Computed values

1. CH3CH2CHC/NiSi(111) with mixed Ni/Si termination: rev-vdW-DF2 nearest-neighbour C_ads–Si_surf distance 1.86 Å, nearest-neighbour C_ads–Ni_surf distance 2.13 Å, longest intra-adsorbate C-C bond length 1.53 Å
2. CNH adsorbed on the silicon-terminated (021) face of the C49 polymorph of TiSi2 (a axis shortest, b axis longest): rev-vdW-DF2 nearest-neighbour C_ads–Si_surf distance 1.89 Å, nearest-neighbour C_ads–Ti_surf distance 2.15 Å, nearest-neighbour N_ads–Si_surf distance 1.87 Å, nearest-neighbour N_ads–Ti_surf distance 2.19 Å, d(C–N) in the adsorbate 1.41 Å, d(N–H) in the adsorbate 1.02 Å
3. C2H4 on a tetragonal MoSi2(110) surface terminated by both Mo and Si atoms: rev-vdW-DF2 nearest-neighbour C_ads–Si_surf distance 1.95 Å, nearest-neighbour C_ads–Mo_surf distance 2.62 Å, nearest-neighbour H_ads–Mo_surf distance 2.10 Å, longest carbon-hydrogen bond length in the adsorbate 1.15 Å, r(C–C) within the adsorbate 1.51 Å
4. CH3CH2CH2 adsorbed on the Si-terminated NiSi2(111) surface: rev-vdW-DF2 nearest-neighbour C_ads–Si_surf distance 1.90 Å, r(C–C) within the adsorbate 1.53 Å